Calculated properties

MgHf<sub>3</sub>O in Cmcm was studied in r2SCAN, where its r2SCAN logarithmically averaged phonon energy ħω_log equals 15.5 meV, its r2SCAN London penetration depth λ<sub>L</sub> in the clean limit equals 73 nm, its clean-limit coherence length (r2SCAN) equals 1356 nm and its r2SCAN product λ⟨ω²⟩ of EPC constant and mean square phonon frequency equals 216 meV². Within r2SCAN, YRe<sub>2</sub>SiC in Pnma is found to have a r2SCAN logarithmically averaged phonon energy ħω_log of 20.6 meV and a r2SCAN product λ⟨ω²⟩ of EPC constant and mean square phonon frequency of 304 meV². ZrRuCu in Cmcm was studied in r2SCAN, where its r2SCAN logarithmically averaged phonon energy ħω_log equals 13.0 meV, its r2SCAN London penetration depth λ<sub>L</sub> in the clean limit equals 53 nm, its clean-limit coherence length (r2SCAN) equals 293 nm, its Fermi-surface variation of the superconducting energy gap Δ calculated with r2SCAN equals 62 %, its r2SCAN product λ⟨ω²⟩ of EPC constant and mean square phonon frequency equals 124 meV² and its clean-limit depairing current density equals 12.1 MA/cm². Within r2SCAN, ZrNb<sub>2</sub>C<sub>3</sub> in P-3m1 is found to have a r2SCAN logarithmically averaged phonon energy ħω_log of 29.0 meV, a r2SCAN London penetration depth λ<sub>L</sub> in the clean limit of 47 nm, a clean-limit coherence length (r2SCAN) of 64 nm, a Fermi-surface variation of the superconducting energy gap Δ calculated with r2SCAN of 21 % and a r2SCAN product λ⟨ω²⟩ of EPC constant and mean square phonon frequency of 1247 meV². Within r2SCAN, Ti<sub>3</sub>Ga<sub>2</sub>N in P4<sub>1</sub>32 is found to have a r2SCAN logarithmically averaged phonon energy ħω_log of 27.8 meV, a r2SCAN London penetration depth λ<sub>L</sub> in the clean limit of 99 nm, a clean-limit coherence length (r2SCAN) of 405 nm and a r2SCAN product λ⟨ω²⟩ of EPC constant and mean square phonon frequency of 429 meV². Within r2SCAN, NdAuGa<sub>3</sub> in I4mm is found to have a r2SCAN logarithmically averaged phonon energy ħω_log of 9.9 meV, a r2SCAN London penetration depth λ<sub>L</sub> in the clean limit of 52 nm, a clean-limit coherence length (r2SCAN) of 7331 nm and a r2SCAN product λ⟨ω²⟩ of EPC constant and mean square phonon frequency of 65 meV². Hf2TcAl in Fm-3m was studied in r2SCAN, where its r2SCAN logarithmically averaged phonon energy ħω_log equals 15.4 meV and its r2SCAN product λ⟨ω²⟩ of EPC constant and mean square phonon frequency equals 94 meV². Within r2SCAN, Nb<sub>2</sub>BN in Cmcm is found to have a r2SCAN logarithmically averaged phonon energy ħω_log of 24.7 meV, a r2SCAN London penetration depth λ<sub>L</sub> in the clean limit of 52 nm, a clean-limit coherence length (r2SCAN) of 149 nm, a Fermi-surface variation of the superconducting energy gap Δ calculated with r2SCAN of 233 % and a r2SCAN product λ⟨ω²⟩ of EPC constant and mean square phonon frequency of 726 meV². Within r2SCAN, Sc<sub>6</sub>AsSe<sub>5</sub> in C2/m is found to have a r2SCAN logarithmically averaged phonon energy ħω_log of 17.5 meV, a r2SCAN London penetration depth λ<sub>L</sub> in the clean limit of 63 nm, a clean-limit coherence length (r2SCAN) of 1278 nm and a r2SCAN product λ⟨ω²⟩ of EPC constant and mean square phonon frequency of 155 meV². Within r2SCAN, tantalum digermanide (TaGe<sub>2</sub>) in P6<sub>2</sub>22 is found to have a r2SCAN logarithmically averaged phonon energy ħω_log of 16.1 meV, a r2SCAN London penetration depth λ<sub>L</sub> in the clean limit of 65 nm, a clean-limit coherence length (r2SCAN) of 133 nm, a Fermi-surface variation of the superconducting energy gap Δ calculated with r2SCAN of 26 % and a r2SCAN product λ⟨ω²⟩ of EPC constant and mean square phonon frequency of 201 meV². Within r2SCAN, Y<sub>4</sub>ThN<sub>5</sub> in I4/m is found to have a r2SCAN logarithmically averaged phonon energy ħω_log of 36.5 meV and a r2SCAN product λ⟨ω²⟩ of EPC constant and mean square phonon frequency of 470 meV². Within r2SCAN, ScTiN<sub>2</sub> in R-3m is found to have a r2SCAN logarithmically averaged phonon energy ħω_log of 42.0 meV, a r2SCAN London penetration depth λ<sub>L</sub> in the clean limit of 41 nm, a clean-limit coherence length (r2SCAN) of 339 nm, a Fermi-surface variation of the superconducting energy gap Δ calculated with r2SCAN of 50 % and a r2SCAN product λ⟨ω²⟩ of EPC constant and mean square phonon frequency of 1088 meV². TaV2C in Cmcm was studied in r2SCAN, where its r2SCAN logarithmically averaged phonon energy ħω_log equals 24.4 meV and its r2SCAN product λ⟨ω²⟩ of EPC constant and mean square phonon frequency equals 402 meV². Within r2SCAN, InSb2Te4 in R-3m is found to have a r2SCAN logarithmically averaged phonon energy ħω_log of 5.9 meV, a r2SCAN London penetration depth λ<sub>L</sub> in the clean limit of 118 nm, a clean-limit coherence length (r2SCAN) of 37 nm, a Fermi-surface variation of the superconducting energy gap Δ calculated with r2SCAN of 18 % and a r2SCAN product λ⟨ω²⟩ of EPC constant and mean square phonon frequency of 67 meV². TaGeSi in P3<sub>2</sub>12 was studied in r2SCAN, where its r2SCAN logarithmically averaged phonon energy ħω_log equals 18.9 meV, its r2SCAN London penetration depth λ<sub>L</sub> in the clean limit equals 69 nm, its clean-limit coherence length (r2SCAN) equals 73 nm, its Fermi-surface variation of the superconducting energy gap Δ calculated with r2SCAN equals 26 % and its r2SCAN product λ⟨ω²⟩ of EPC constant and mean square phonon frequency equals 349 meV². Within r2SCAN, Sc<sub>6</sub>GeS<sub>3</sub> in C2/m is found to have a r2SCAN logarithmically averaged phonon energy ħω_log of 20.8 meV and a r2SCAN product λ⟨ω²⟩ of EPC constant and mean square phonon frequency of 195 meV².